HfVSi (P4/nmm) by r2SCAN => ρ$_{ph}$(300 K) in the ab plane 12.33 μΩ·cm, c-axis ρ$_e$-ph at room temperature 28.30 μΩ·cm, λ$_e$-ph 0.195, electron mean free path at room temperature 11.26 nm
BaZnNiGa (R3m) by PBEsol => electron-phonon resistivity at 300 K 32.9 μΩ·cm
WPt$_2$ (Immm) by r2SCAN => softest optical mode frequency at q = 0 (negative if unstable) 109.7 cm⁻¹
BaPdO$_3$ (P6$_3$mc) by r2SCAN => mean high-frequency relative permittivity 5.291, static refractive index n(0) averaged over directions 2.300
Cd2Mg2SSe3 (P3m1) by HSE12 => cell volume per atom 26.6 Å3/atom
AgCuGa$_2$O$_4$ (P$\bar{6}$m2) by GLLB-SC => calculated band-gap energy 1.42 eV
Au2InSn (I-4m2), on the lattice of Au2PdSn by LDA => calculated band-gap energy 0.00 eV
ordered BeTe$_{0.75}$Se$_{0.25}$ (Amm2), +2% (010) biaxial strain by HSE06 => longest Be–neighbour distance in the first coordination sphere 2.518 Å, ε$_{zz}$ (z normal to the (010) plane) -1.680 %
ordered NiIn$_{0.25}$Al$_{0.75}$ (P4/mmm) by TPSS => calculated band-gap energy 0.00 eV
MgY$_2$SiN$_4$ (I$\bar{4}$2m) by rMGGAC => electron effective mass 0.32 m_e
beta-cristobalite SiO2 (I-42d), -2% uniaxial strain along [110] by r2SCAN => lattice constant a 4.904 Å, cell parameter along the c axis 7.358 Å, calculated density 2.256 g cm⁻³, average nearest-neighbor distance ⟨d$_{NN}$⟩ 1.613 Å, shortest Si–neighbor distance in the first coordination shell 1.613 Å, longest Si–neighbour distance in the first coordination sphere 1.613 Å; vs observed: unstrained SiO2 (hexagonal quartz-like): density = 2.65 g/cm³; unstrained SiO2 (β-cristobalite, I-42d): a = 5.07, c = 7.17 Å
RuCu3 (Cmmm) by optB86b-vdW => cell volume per atom 12.3 Å3/atom
tantala (Ta$_2$O$_5$) (Cmmm) by PBEsol => longest O–neighbour distance in the first coordination sphere 2.195 Å
Mg9InGa2 (P4/mmm) by SevenNet-0 (machine-learned potential) => cell volume per atom 21.3 Å3/atom
CsAlS$_2$ (C2/c) by MACE-MPA-0 (machine-learned potential) => formation energy -1.35 eV/atom
MgAg$_2$Al$_2$ (C2/m), under 1.5 GPa by HSE06 (remark: without LO-TO splitting) => highest-frequency Γ mode without LO–TO splitting 334 cm⁻¹
Y$_2$Ir$_2$Li (Immm) by r2SCAN => cell volume per atom 19.9 Å3/atom
LaGaAl (P6$_3$/mmc) by PBEsol => electron-phonon resistivity at 300 K 41.5 μΩ·cm
MgScZr (I4mm) by TM => density of states N(E) averaged over approximately E$_F$ ± 0.2 eV 0.842 states/eV per atom, average Fermi velocity 2.516 10⁵ m/s, direction-averaged Drude plasma frequency 2.709 eV, ab-plane unscreened plasma frequency 2.992 eV, unscreened plasma frequency along c 2.026 eV, direction-averaged ρλ 20.70 10⁻¹⁶ Ω m²
Hf$_2$InN (P6$_3$/mmc) by MS1 => density of states N(E) averaged over approximately E$_F$ ± 0.2 eV 0.344 states/eV per atom
CuSiAsTe (R3m) by HSE12+SOC => cell volume per atom 23.4 Å3/atom
TiIr (Cmmm), +0.75% (001) biaxial strain by r2SCAN => density of states N(E) averaged over approximately E$_F$ ± 0.2 eV 0.649 states/eV per atom, average Fermi velocity 3.664 10⁵ m/s, strain energy 2.560 meV/atom, direction-averaged in-plane stress σ$_{ip}$ (positive for tension) 3.579 GPa
ordered GaTe$_{0.75}$Se$_{0.25}$ (P3m1), under 1.5 GPa by M08-HX => calculated direct gap E$_g$,dir 3.473 eV
chalcostibite copper antimony disulfide (Pnma) by TPSSh => calculated band-gap energy 1.49 eV; vs observed: band gap = 1.5 eV